DFT results

We ran transition-state theory on optB88-vdW//r2SCAN+rVV10 on the reaction [C6H6N]* + TiI4 → I* + [C6H6N]TiI3* at a full inhibitor layer of aniline (bound by aniline → C6H6N* + ½ H2; 4.5 per nm²) on bare TiN(100) (1.78 nm² cell, gas at 10 Pa) (remark: not checked against measurements; a higher saddle may lie on the way; a product has no bond to the surface, and might desorb; from a constrained structure, not a true saddle; other bonds change too; with estimated vibrations) and found that its log10(k_rev/s⁻¹) at 400 °C is -0.2. When the reaction F* + HfCl4 → Cl* + HfFCl3 on amorphous HfO2 with 6.7 F per nm² (1.19 nm² cell) is calculated with rev-vdW-DF2//r2SCAN+rVV10 (remark: r2SCAN+rVV10 missed its lab check on barriers; includes a rearrangement of the surface; one patch of a glass that a learned potential made; the saddle may be that of another motion; the slab has a lower form), the ΔE‡ (from the adsorbed state) is 0.58 eV. When bis(hexafluoroacetylacetonato)copper adsorbed on a full inhibitor layer of (dimethylamino)trimethylsilane (bound by SiMe3(NMe2) + H* → SiC3H9* + C2H7N; 2.8 per nm²) on amorphous SiO2 with 4.1 OH per nm² (1.45 nm² cell, gas at 10 Pa) is calculated with transition-state theory on r2SCAN+rVV10 (remark: not checked against measurements; crowded by its periodic images; one patch of a glass that a learned potential made; the slab has a lower form; with estimated vibrations), the log10 θeq of the intact molecule at 250 °C, neglecting reactions is -7.2. We ran transition-state theory on optB88-vdW//r2SCAN+rVV10 on the reaction MoCl5 → MoCl4* + Cl* at a full inhibitor layer of CF3C2H4SH (bound by CF3C2H4SH → C3H4SF3* + ½ H2; 5.9 per nm²) on clean Mo(110) (lateral cell area 1.54 nm², under 10 Pa of gas) (remark: not checked against measurements; from a constrained structure, not a true saddle; the top may be a constrained point on the way into the layer; with estimated vibrations) and found that its log10 of the rate constant from the adsorbed state in s⁻¹ at 400 °C is -31.1. We ran rev-vdW-DF2//r2SCAN+rVV10 on the reaction [C6H5N]H* + MoO2Cl2 → [C6H5N]MoOCl2(OH)* at a full inhibitor layer of aniline (bound by aniline → C6H6N* + ½ H2; 3.3 per nm²) on bare Ru(10-10) (0.92 nm² cell) (remark: not checked against measurements; its electronic state is in doubt; r2SCAN+rVV10's magnetism here may be an artefact) and found that its ΔEr for forming the adsorbed products from the non-interacting reactants is -0.76 eV. When the reaction Ru(CO)3(chd·H)* + H2 → RuH(CO)3(chd·H)* + H* (with that H on an atom that held the fragment) on amorphous TiO2 with 4.1 OH per nm², carrying the product of O-H* + Ru(chd)(CO)3 → O-Ru(CO)3(chd·H)* (A = 1.46 nm² per cell) is calculated with HSE06-D3(BJ)//r2SCAN+rVV10 (remark: not checked against measurements; one patch of a glass that a learned potential made; the saddle may be that of another motion), the ΔE‡ (from the adsorbed state) is 1.30 eV and the transition-state level, with the zero of energy at the separated reactants is 1.15 eV. We ran rev-vdW-DF2//r2SCAN+rVV10 on Si2Cl6 adsorbed on a full inhibitor layer of aniline (bound by aniline → C6H6N* + ½ H2; 2.7 per nm²), less one molecule per cell, on bare W(110) (1.48 nm² cell) (remark: not checked against measurements) and found that its adsorption energy of the intact molecule, negative when bound is -0.70 eV. We ran transition-state theory on optB88-vdW//r2SCAN+rVV10 on the reaction Ru(C5H5)Et(CO)* + H2 → Ru(C5H5)Et(CO)(H2) (which leaves the surface, with the co-reactant's H-H bond parted) on AlN(0001), with NH2 on three in four of the top Al atoms and NH3 on the rest, carrying the product of RuCpEt(CO)2 → Ru(C5H5)Et(CO)* + CO (lateral cell area 1.00 nm², under 10 Pa of gas) (remark: not checked against measurements; the polar slab has an unscreened field; the precursor's own reaction is doubtful) and found that its log10 of the rate constant from the adsorbed state in s⁻¹ at 250 °C is 5.9.